When neutral zinc on the mercury site (Zn_Hg) in ordered Cd0.5Hg0.25Zn0.25S [No. 115] (32-atom cell, chemical potentials of the pure elements) is calculated with HSE (remark: doubtful: it includes the strain energy of another functional's geometry), the defect formation energy is -1.42 eV.
We ran GGA-PBEsol on a neutral native silicon interstitial (Si_i) in NiPt3Ca2Si4 [No. 115] (30-atom cell, chemical potentials of the pure elements) and found that its defect formation energy is 1.26 eV.
When a neutral Cu vacancy in Cu2MoSe4 [I-42m] (35-atom cell, from the pure elements) is calculated with HSE (remark: doubtful: it includes the strain energy of another functional's geometry), the defect formation energy is 1.84 eV.
We ran r²SCAN on neutral cobalt on the nickel site (Co_Ni) (site 2 of 2) in Ni3Co8Fe [No. 162] (36-atom cell, chemical potentials of the pure elements) and found that its defect formation energy is 0.04 eV.
We ran GGA-PBEsol on a neutral Se vacancy (next to 3 Ca, 2 Mn and 1 Sn) in Ca2MnSnSe4 [P2/m] (32-atom cell, from the pure elements) and found that its defect formation energy is 3.37 eV.
We ran LDA on a neutral zirconium vacancy (V_Zr) in ordered ZrGe1.5Si0.5N4 [No. 44] (28-atom cell, chemical potentials of the pure elements) (remark: doubtful: it includes the strain energy of another functional's geometry) and found that its defect formation energy is 10.78 eV.
When a neutral indium vacancy (V_In) in InTa4C2As [No. 187] (32-atom cell, chemical potentials of the pure elements) is calculated with HSE (remark: doubtful: it includes the strain energy of another functional's geometry), the defect formation energy is 2.14 eV.
When a neutral S vacancy (site 1 of 3) in NbPtS3Se [Pm] (24-atom cell, from the pure elements) is calculated with SCAN+rVV10 (remark: doubtful: it includes the strain energy of another functional's geometry), the defect formation energy is 1.21 eV.
When neutral aluminum on the phosphorus site (Al_P) (site 1 of 4) in Al4CdP4Se [No. 160] (40-atom cell, chemical potentials of the pure elements) is calculated with HSE (remark: doubtful: it includes the strain energy of another functional's geometry), the defect formation energy is 4.06 eV.
We ran r²SCAN on a neutral cobalt vacancy (V_Co) (site 1 of 5) in Co14FeGe [No. 123] (32-atom cell, chemical potentials of the pure elements) and found that its defect formation energy is 2.07 eV.
We ran LDA on a neutral oxygen vacancy (V_O) (next to 3 Cd, 1 Mg and 2 Zn) in ordered Mg0.25Cd0.5Zn0.25O [No. 10] (32-atom cell, chemical potentials of the pure elements) (remark: doubtful: it includes the strain energy of another functional's geometry) and found that its defect formation energy is 3.80 eV.
When a neutral Mg-on-Fe antisite in Mg2Fe3P [R-3m] (24-atom cell, from the pure elements) is calculated with mBEEF (remark: not the ground state; doubtful: it includes the strain energy of another functional's geometry), the defect formation energy is 0.72 eV.
We ran GGA-PBEsol on a neutral native aluminum interstitial (Al_i) in AlGa6P3As4 [No. 8] (42-atom cell, chemical potentials of the pure elements) (remark: doubtful: a label or description may not fit the structure that was computed) and found that its defect formation energy is 2.61 eV.
When neutral zirconium on the aluminum site (Zr_Al) in AlRuZr [No. 157] (27-atom cell, chemical potentials of the pure elements) is calculated with SCAN (remark: doubtful: it includes the strain energy of another functional's geometry), the defect formation energy is 1.12 eV.
We ran optB88-vdW on neutral nickel on the titanium site (Ni_Ti) (site 2 of 2) in Al2GaNiRh2Ti3 [No. 38] (27-atom cell, chemical potentials of the pure elements) (remark: doubtful: it includes the strain energy of another functional's geometry) and found that its defect formation energy is 1.37 eV.
We ran HSE on neutral tin on the gallium site (Sn_Ga) in SnGa2ZnO6 [No. 164] (40-atom cell, chemical potentials of the pure elements) (remark: doubtful: it includes the strain energy of another functional's geometry) and found that its defect formation energy is 2.53 eV.
When neutral arsenic on the indium site (As_In) (site 4 of 5) in AlIn5As6 [No. 5] (36-atom cell, chemical potentials of the pure elements) is calculated with LDA (remark: doubtful: it includes the strain energy of another functional's geometry), the defect formation energy is 1.69 eV.
When a neutral niobium vacancy (V_Nb) (site 3 of 4) in MoNb4S10 [No. 160] (45-atom cell, chemical potentials of the pure elements) is calculated with r2SCAN-L (remark: doubtful: it includes the strain energy of another functional's geometry), the defect formation energy is 5.33 eV.
When a neutral fluorine vacancy (V_F) (site 3 of 3) in Y2CsF7 [No. 65] (40-atom cell, chemical potentials of the pure elements) is calculated with LDA (remark: doubtful: it includes the strain energy of another functional's geometry), the defect formation energy is 6.86 eV.
When a neutral hydrogen interstitial (H_i) in Ga2Mn2S5 [No. 164] (36-atom cell, chemical potentials of the pure elements) is calculated with r2SCAN+rVV10 (remark: not the ground state), the defect formation energy is 1.14 eV.
We ran MACE-MPA-0 (machine-learned potential) on a neutral tantalum vacancy (V_Ta) (site 1 of 2) in Ta3CrTi2C6 [No. 12] (24-atom cell, chemical potentials of the pure elements) and found that its defect formation energy is 5.36 eV.
We ran r²SCAN on a neutral tellurium vacancy (V_Te) (site 3 of 4) in PdPt5Te12 [No. 12] (36-atom cell, chemical potentials of the pure elements) (remark: doubtful: it includes the strain energy of another functional's geometry) and found that its defect formation energy is 1.63 eV.
We ran GGA-PBEsol on a neutral nitrogen vacancy (V_N) in MoW2N3 [No. 5] (36-atom cell, chemical potentials of the pure elements) and found that its defect formation energy is 0.31 eV.
When a neutral tantalum vacancy (V_Ta) (site 3 of 3) in WNbTa6C8 [No. 71] (32-atom cell, chemical potentials of the pure elements) is calculated with PET-OMat-S (machine-learned potential), the defect formation energy is 3.49 eV.
When a neutral silver vacancy (V_Ag) in Ag3O [No. 162] (24-atom simulation cell, O-rich chemical potentials) is calculated with r²SCAN, the defect formation energy is 1.20 eV.
When a neutral phosphorus vacancy (V_P) (site 6 of 6) in ordered Ga0.375Al0.625P [No. 38] (32-atom cell, chemical potentials of the pure elements) is calculated with r2SCAN+D3(BJ)-ATM, the defect formation energy is 4.68 eV.
When a neutral titanium vacancy (V_Ti) in a sheet of SnTiS3Se (36-atom cell, chemical potentials of the pure elements) is calculated with optB88-vdW (remark: doubtful: it includes the strain energy of another functional's geometry), the defect formation energy is 4.45 eV.
We ran GGA-PBEsol on a neutral strontium vacancy (V_Sr) in Ga3In4Sr [No. 123] (32-atom cell, chemical potentials of the pure elements) and found that its defect formation energy is 2.25 eV.
We ran optPBE-vdW on a neutral native tungsten interstitial (W_i) in W2NbVO10 [No. 99] (28-atom cell, chemical potentials of the pure elements) (remark: doubtful: it includes the strain energy of another functional's geometry) and found that its defect formation energy is 3.31 eV.
We ran GGA-PBEsol on a neutral indium vacancy (V_In) in InHf4GeN2 [No. 187] (32-atom cell, chemical potentials of the pure elements) and found that its defect formation energy is 2.52 eV.
We ran GGA-PBEsol on a neutral boron vacancy (V_B) in Co3CaB2 [No. 191] (36-atom cell, chemical potentials of the pure elements) and found that its defect formation energy is 2.09 eV.
When a neutral lead vacancy (V_Pb) in HgPbBaO2Br2 [No. 8] (28-atom cell, chemical potentials of the pure elements) is calculated with AM05 (remark: doubtful: it includes the strain energy of another functional's geometry), the defect formation energy is 4.53 eV.